Simulation summary

## Mn$_{3}$FeV$_{2}$Al$_{2}$ in Fmmm
GGA-PBEsol results
remark: doubtful; without LO-TO splitting
highest phonon wavenumber at q = 0 (without LO–TO splitting): 434 cm⁻¹

## Fe2Co3Cu3 in P-4m2
PET-OMat-S (machine-learned potential) results
remark: without LO-TO splitting
highest phonon wavenumber at q = 0 (without LO–TO splitting): 270 cm⁻¹

## Sc$_{2}$Ni$_{6}$B in Fm$\bar{3}$m
GGA-PBEsol results
remark: without LO-TO splitting
highest phonon wavenumber at q = 0 (without LO–TO splitting): 626 cm⁻¹

## KNa$_{4}$I$_{5}$ in Immm
GGA-PBEsol results
remark: without LO-TO splitting
highest phonon wavenumber at q = 0 (without LO–TO splitting): 158 cm⁻¹

## Fe$_{3}$PtNi$_{4}$ in C2/m
PET-OMat-S (machine-learned potential) results
remark: without LO-TO splitting
highest phonon wavenumber at q = 0 (without LO–TO splitting): 263 cm⁻¹

## C$_{10}$H$_{7}$P$_{3}$ in P$\bar{1}$
rVV10 results
remark: without LO-TO splitting
highest phonon wavenumber at q = 0 (without LO–TO splitting): 3099 cm⁻¹

## CrIr$_{4}$ in I4/m
MACE-MPA-0 (machine-learned potential) results
remark: without LO-TO splitting
highest phonon wavenumber at q = 0 (without LO–TO splitting): 200 cm⁻¹

## LiSrHfNbO$_{6}$ in F$\bar{4}$3m
GGA-PBEsol results
remark: without LO-TO splitting
highest phonon wavenumber at q = 0 (without LO–TO splitting): 910 cm⁻¹

## Ti5SnGa2O2 in Amm2
MACE-MPA-0 (machine-learned potential) results
remark: without LO-TO splitting
highest phonon wavenumber at q = 0 (without LO–TO splitting): 412 cm⁻¹

## Li$_{2}$ZnTi$_{3}$O$_{8}$ in P2$_{1}$3
r²SCAN results
remark: without LO-TO splitting
highest phonon wavenumber at q = 0 (without LO–TO splitting): 731 cm⁻¹

## Cu$_{3}$SbTe$_{4}$ in P$\bar{4}$3m
MACE-MPA-0 (machine-learned potential) results
remark: without LO-TO splitting
highest phonon wavenumber at q = 0 (without LO–TO splitting): 157 cm⁻¹

## Ag$_{3}$In$_{2}$ in P$\bar{3}$m1
MACE-MPA-0 (machine-learned potential) results
remark: without LO-TO splitting
highest phonon wavenumber at q = 0 (without LO–TO splitting): 153 cm⁻¹

## TiNi$_{5}$ in C2/m
PET-OMat-S (machine-learned potential) results
remark: without LO-TO splitting
highest phonon wavenumber at q = 0 (without LO–TO splitting): 274 cm⁻¹

## Zn$_{6}$NAsBi$_{2}$ in Fm$\bar{3}$m
MACE-MPA-0 (machine-learned potential) results
remark: without LO-TO splitting
highest phonon wavenumber at q = 0 (without LO–TO splitting): 340 cm⁻¹

## Ti$_{2}$AlSi$_{2}$ in Immm
GGA-PBEsol results
remark: without LO-TO splitting
highest phonon wavenumber at q = 0 (without LO–TO splitting): 495 cm⁻¹

## In$_{4}$B$_{2}$P$_{3}$As$_{3}$ in P3m1
GGA-PBEsol results
remark: without LO-TO splitting
highest phonon wavenumber at q = 0 (without LO–TO splitting): 715 cm⁻¹

## AuCu$_{2}$Mg in I$\bar{4}$m2
GGA-PBEsol results
remark: without LO-TO splitting
highest phonon wavenumber at q = 0 (without LO–TO splitting): 292 cm⁻¹

## CdGaPSe in R3m
vdW-DF2 results
remark: without LO-TO splitting
highest phonon wavenumber at q = 0 (without LO–TO splitting): 285 cm⁻¹

## Ir$_{4}$SiGe in Pmn2$_{1}$
GGA-PBEsol results
remark: without LO-TO splitting
highest phonon wavenumber at q = 0 (without LO–TO splitting): 353 cm⁻¹

## C6H16ClN in P31c, at 1.5 GPa
CHGNet 0.3.0+D3(BJ) (machine-learned potential) results
remark: without LO-TO splitting
highest phonon wavenumber at q = 0 (without LO–TO splitting): 2997 cm⁻¹

## NaNbSe$_{2}$ in P$\bar{6}$m2
GGA-PBEsol results
remark: without LO-TO splitting
highest phonon wavenumber at q = 0 (without LO–TO splitting): 314 cm⁻¹

## Ge$_{5}$SnS$_{5}$Se in P3m1
MACE-MPA-0 (machine-learned potential) results
remark: without LO-TO splitting
highest phonon wavenumber at q = 0 (without LO–TO splitting): 264 cm⁻¹

## Rh$_{3}$Cd$_{2}$In in P4/mmm
SevenNet-0 (machine-learned potential) results
remark: without LO-TO splitting
highest phonon wavenumber at q = 0 (without LO–TO splitting): 158 cm⁻¹

## Ni$_{3}$Cu$_{7}$ in C2/m
PET-OMat-S (machine-learned potential) results
remark: without LO-TO splitting
highest phonon wavenumber at q = 0 (without LO–TO splitting): 266 cm⁻¹

## NbMnFeGa in P$\bar{4}$3m
MACE-MPA-0 (machine-learned potential) results
remark: without LO-TO splitting
highest phonon wavenumber at q = 0 (without LO–TO splitting): 262 cm⁻¹

## Hf$_{4}$Co in Ibam
MACE-MPA-0 (machine-learned potential) results
remark: without LO-TO splitting
highest phonon wavenumber at q = 0 (without LO–TO splitting): 188 cm⁻¹

## Ti3NbC2N2 in R-3m
PET-OMAD-S (machine-learned potential) results
remark: without LO-TO splitting
highest phonon wavenumber at q = 0 (without LO–TO splitting): 690 cm⁻¹

## MgIn$_{2}$SnN$_{4}$ in I$\bar{4}$2m
PET-OMat-S (machine-learned potential) results
remark: without LO-TO splitting
highest phonon wavenumber at q = 0 (without LO–TO splitting): 590 cm⁻¹

## PtRuF$_{6}$ in P312
MACE-MPA-0 (machine-learned potential) results
remark: without LO-TO splitting
highest phonon wavenumber at q = 0 (without LO–TO splitting): 433 cm⁻¹

## C3H6N8O in P21/c, at 2 GPa
r²SCAN+D3(BJ) results
remark: without LO-TO splitting
highest phonon wavenumber at q = 0 (without LO–TO splitting): 3447 cm⁻¹

## TiNiGe$_{4}$ in F222
MACE-MPA-0 (machine-learned potential) results
remark: without LO-TO splitting
highest phonon wavenumber at q = 0 (without LO–TO splitting): 287 cm⁻¹

## GaBN$_{2}$ in R3m
HSE results
remark: without LO-TO splitting
highest phonon wavenumber at q = 0 (without LO–TO splitting): 1093 cm⁻¹